When the Au_Hg defect (site 3 of 3) in cadmium mercury zinc telluride Cd₂Hg₃Zn₂Te₇ in P1 (1 of 6 replaced) is calculated with DFT-PBEsol, the substitution energy is 0.7 eV. We ran MACE-MPA-0 (machine-learned potential) on the Hg_Zn defect in magnesium cadmium zinc sulfide MgCdZn₂S₄ in I-42m (1 of 8 replaced) and found that its substitution energy is 1.4 eV.